## MgCdZn2S4 (space group I-42m, no. 121), O-on-S substitution, substitution level 1/20
r2SCAN meta-GGA results
substitution energy: -0.87 eV

## InGa3Al2P6 (space group C222, no. 21), neutral native Ga interstitial, 24-atom simulation cell, with respect to the elemental phases
SOGGA results
remark: doubtful: it includes the strain energy of another functional's geometry
formation energy E_f: 3.02 eV

## Sc2ZrGaN (space group P4/mmm, no. 123), neutral native Zr interstitial, 30-atom simulation cell, with respect to the elemental phases
HSE06 hybrid DFT results
remark: doubtful: it includes the strain energy of another functional's geometry
formation energy E_f: 4.62 eV

## Rb2MgFeH6 (space group P-3m1)
GGA-PBEsol results
modulus of rigidity (Hill average): 13.47 GPa
Young's modulus E in the Hill approximation: 33.47 GPa
elastic stiffness constant C11: 37.43 GPa
elastic stiffness constant C12: 13.12 GPa
elastic stiffness constant C13: -1.72 GPa
elastic stiffness constant C33: 114.0 GPa

## wolframite-type scandium tantalate
RPA@r2SCAN results
formation enthalpy: -3.45 eV per atom

## Zr2BN (space group Cmcm, no. 63)
vdW-DF results
density of states within about 0.2 eV of the Fermi energy: 0.300 states/eV per atom

## Ti3PdAl2, (100)-oriented film, ~10 Å thick ({110} of the parent tetragonal lattice)
HSE06 hybrid DFT results
theoretical band-gap energy: 0.00 eV

## ZrTa2Nb3 (space group P4/mmm, no. 123)
GGA-PBEsol results
density of states within about 0.2 eV of the Fermi energy: 1.528 states/eV per atom
modulus of rigidity (Hill average): 38.87 GPa
Young's modulus E in the Hill approximation: 108.0 GPa
elastic stiffness constant C11: 238.5 GPa
elastic stiffness constant C12: 120.5 GPa
elastic stiffness constant C13: 130.5 GPa